Calculated properties

NbVN2 (P-6m2) / TM / DOS within ~0.4 eV of EF 0.330 states/eV per atom
tetragonal Pt2 Ru1 Ta1 (P4/mmm) / r²SCAN / DOS within ~0.4 eV of EF 0.511 states/eV per atom